Simulation summary

| Crystal | Symmetry | Case | Theory | Remark | E_f [eV] |
|---|---|---|---|---|---|
| Nb5B2As | Fmmm | neutral arsenic vacancy, 32-atom cell, μ_i = μ_i(pure element) | hybrid DFT (HSE06) | doubtful: it includes the strain energy of another functional's geometry | 5.96 |
| Sr2BeP2 | Cmc21 | neutral phosphorus-on-beryllium antisite defect, 30-atom cell, μ_i = μ_i(pure element) | DFT (r2SCAN) | - | 1.03 |
| SrHfP2O8 | C2/m | neutral O vacancy (site 1 of 3), 36-atom cell, from the pure elements | BLYP | doubtful: it includes the strain energy of another functional's geometry | 4.21 |
| Zr4GeP2 | P21/m | neutral zirconium vacancy (next to 2 Ge and 2 P), 28-atom cell, μ_i = μ_i(pure element) | DFT (PBEsol) | - | 3.26 |